We ran r2SCAN+rVV10 on Al1 Au1 Ba1 Sr1 (space group R3m) and found that its 5p orbital population per Ba atom (occupied states) is 6.0, its occupied Ba 5p band center relative to the Fermi level is -14.25 eV, its 5d orbital population per Au atom (occupied states) is 9.7, its occupied Au 5d band center relative to the Fermi level is -5.01 eV, its 3p orbital population per Al atom (occupied states) is 2.9 and its occupied Al 3p band center relative to the Fermi level is -1.97 eV.
We ran r2SCAN+rVV10 on Bi1 Br6 Cs1 Sr1 (space group P312) and found that its calculated minimum direct band gap is 3.88 eV and its calculated fundamental gap including spin–orbit effects is 2.79 eV.
We ran DFT-r2SCAN on Co2 Ga1 (space group Pnma) and found that its logarithmic volume derivative of the magnetic moment is 0.54 and its B is 162 GPa.
We ran r2SCAN+rVV10 on Ag2 Li1 Se4 V1 (space group I-42m) and found that its m*_DOS (electrons) is 0.59 m_0, its effective DOS Nc (T = 300 K) is 1.1e+19 per cm³, its energy of the next conduction band above the lowest one is 0.55 eV, its hole effective mass is 1.5 m_0, its valence-band density-of-states effective mass is 3.5 m_0 and its effective valence band density of states (300 K) is 1.6e+20 per cm³.
When C34H22S4 (space group C2/m) is calculated with r2SCAN+rVV10, the electron effective mass m* is 3.20 m_0.
We ran r2SCAN+rVV10 on La4Y3ScTe8 (space group R-3m) and found that its ε1 at 633 nm is -0.92 and its optical dielectric constant (imaginary part, 633 nm) is 3.6.
When LaYGa6 (space group P-6m2) is calculated with DFT-r2SCAN, the product of resistivity and electron mean free path along the least favourable axis is 36.1 ×10⁻¹⁶ Ω m².
We ran r2SCAN+U on Mn1 Np1 O6 Ra2 (space group Fm-3m) and found that its electron effective mass m* is 6.20 m_0.
When Al9 Fe3 Si1 (space group P63/mmc) is calculated with DFT-r2SCAN, the elastic stiffness C11 is 247 GPa, the elastic stiffness C12 is 83.4 GPa, the elastic stiffness C13 is 48.8 GPa, the elastic stiffness C33 is 245 GPa and the elastic stiffness C44 is 87.5 GPa.
We ran DFT-r2SCAN on Ca1 Rh5 Zr4 (space group P4/mmm) (remark: metallic, and in good metals electrons carry most of the heat) and found that its Pugh ratio (K/G) is 3.09, its longitudinal wave speed cL is 4.58 km/s, its transverse acoustic velocity is 2.18 km/s, its average acoustic velocity is 2.45 km/s, its Debye characteristic temperature is 276 K and its minimum lattice contribution to the thermal conductivity is 0.71 W/(m K).
We ran DFT-r2SCAN on O14 P2 Pb3 Po1 Zn3 (space group P321) and found that its splitting of the top two valence bands is 0.00 eV.
When S8 Te1 Ti3 (space group R-3m) is calculated with r2SCAN+rVV10, the 3d orbital population per Ti atom (occupied states) is 2.6, the 5s orbital population per Te atom (occupied states) is 1.9, the DOS-weighted average of E − E_VBM over occupied Te 5s states is -11.47 eV, the 5p orbital population per Te atom (occupied states) is 2.9, the 3p orbital population per S atom (occupied states) is 4.6 and the DOS-weighted average of E − E_VBM over occupied S 3p states is -2.67 eV.
We ran DFT-HSE06 on Cs2 F6 K1 Rb3 (space group C2/m) and found that its calculated minimum direct band gap is 7.61 eV and its calculated fundamental gap including spin–orbit effects is 7.42 eV.
When Ni1 O8 Rb6 Si2 (space group P-1) is calculated with r2SCAN+U, the m*_DOS (electrons) is 7.9 m_0, the effective DOS Nc (T = 300 K) is 5.6e+20 per cm³, the energy of the next conduction band above the lowest one is 0.51 eV, the valence-band density-of-states effective mass is 30 m_0, the effective valence band density of states (300 K) is 4.1e+21 per cm³ and the splitting of the top two valence bands is 0.03 eV.
When Ra2MnZrO6 (space group Fm-3m) is calculated with r2SCAN+U, the size of the spin moment per manganese atom with spin-orbit interaction included is 2.70 μB.
We ran DFT-r2SCAN on Cr5 Ir6 Mn1 (space group Immm) and found that its size of the spin moment per chromium atom with spin-orbit interaction included is 2.62 μB and its size of the spin moment per manganese atom with spin-orbit interaction included is 3.43 μB.
We ran DFT-r2SCAN on Al4 Ga2 Sr1 (space group Cmmm) and found that its ε2 at 0.5 eV excluding the intraband (Drude) term is 62, its ε2 at 0.75 eV excluding the intraband (Drude) term is 35, its ε2 at 1 eV excluding the intraband (Drude) term is 31, its ε2 at 1.25 eV excluding the intraband (Drude) term is 38, its ε2 at 1.5 eV excluding the intraband (Drude) term is 38 and its ε2 at 2 eV excluding the intraband (Drude) term is 32.
We ran r2SCAN + spin-orbit coupling on Na4Al3Ge3O12I (space group P-43n) and found that its VB spin splitting is 0.00 meV and its conduction-band spin splitting is 0.00 meV.
We ran DFT-r2SCAN on Y2Pd4Al5 (space group Fmmm) and found that its average volume per atom is 18.2 Å³/atom.
When Cu2 Y1 (space group P6/mmm) is calculated with DFT-r2SCAN, the 4d orbital population per Y atom (occupied states) is 2.2, the occupied Y 4d band center relative to the Fermi level is -2.37 eV, the 3d orbital population per Cu atom (occupied states) is 9.7 and the occupied Cu 3d band center relative to the Fermi level is -3.26 eV.
We ran r2SCAN+U on Cl2 Np1 O2 (space group Pnma) and found that its principal EFG component Vzz at the Cl site is -9.55 ×10²¹ V/m², its η of the EFG at Cl is 0.49, its size of the Cl NMR quadrupolar coupling CQ is 18.9 MHz and its position of the highest-frequency peak in the chlorine NQR spectrum is 9.80 MHz.
We ran DFT-r2SCAN on B1 Co2 Ru1 Sc1 (space group P4/mmm) and found that its nearest-neighbour Co–B distance is 1.94 Å, its nearest-neighbour Ru–B distance is 2.04 Å and its nearest-neighbour Sc–Ru distance is 2.75 Å.
When S8 Ta5 (space group P63/mmc) is calculated with DFT-r2SCAN, the Drude plasma frequency is 1.33 eV, the root-mean-square Fermi velocity is 1.88 ×10⁵ m/s, the resistivity–mean free path product (ρλ) is 66.0 ×10⁻¹⁶ Ω m², the minimum plasma energy ħω_p is 1.30 eV, the highest plasma frequency ωp in any direction is 1.35 eV and the ρ0λ along the best axis is 62.7 ×10⁻¹⁶ Ω m².
When Ga2 Ge1 Ra1 S6 (space group P1) is calculated with DFT-r2SCAN, the effective electron mass at 22° to the [111] direction is 0.87 m_0, the effective electron mass at 6° to the [11−1] direction is 2.0 m_0 and the effective electron mass at 10° to the [1−10] direction is 2.7 m_0.
When molybdenum pentachloride (space group P-1) is calculated with r2SCAN+U+rVV10 shifted to the HSE06 gap, the calculated absorption onset relative to the band gap is 0.13 eV, the energy at which direct absorption first reaches 10 per micrometre is 2.23 eV, the absorption coefficient at 589 nm from direct transitions is 3.7 per μm and the ideal solar cell efficiency η (thickness L = 0.5 μm, direct absorption) is 29.6 %.
When Al2 Pd1 Ti1 (space group P4/mmm) is calculated with DFT-r2SCAN, the G-modulus is 71.4 GPa, the Young's modulus E is 183 GPa, the negative ratio of transverse to axial strain is 0.28, the mass per unit volume is 5.71 g/cc, the B is 142 GPa and the universal anisotropic index is 1.4.
When Cu1 Pd1 Rh1 Ti1 (space group Pmmm) is calculated with DFT-r2SCAN, the 3d orbital population per Cu atom (occupied states) is 9.7 and the occupied Cu 3d band center relative to the Fermi level is -3.25 eV.
We ran DFT-HSE06 on Ce1 N2 Pa1 Te1 (space group I4mm) and found that its calculated Eg is 1.63 eV.
When Ca1 Mg5 Pt2 (space group Immm) is calculated with DFT-r2SCAN, the optical reflectivity R at 450 nm is 65 %, the optical reflectivity R at 550 nm is 69 %, the optical reflectivity R at 633 nm is 74 % and the optical reflectivity R at 650 nm is 74 %.
When Ti2CrAg (space group P4/mmm) is calculated with DFT-r2SCAN, the spectral width of the hyperbolic regime is 0.00 eV and the mean interband ε″ (800–2500 nm) is 33.
When Co2 Cr1 Ir1 (space group Ama2) is calculated with DFT-r2SCAN, the 3d orbital population per Cr atom (occupied states) is 5.0, the occupied Cr 3d band center relative to the Fermi level is -2.62 eV, the 3d orbital population per Co atom (occupied states) is 7.7, the occupied Co 3d band center relative to the Fermi level is -2.76 eV, the 5d orbital population per Ir atom (occupied states) is 8.0 and the occupied Ir 5d band center relative to the Fermi level is -3.95 eV.
We ran DFT-r2SCAN on As1 Cu1 Ge1 Hf1 (space group P4/nmm) and found that its wavelength of the dip in R(λ) is 600 nm and its reflectivity at the bottom of the spectral dip is 45 %.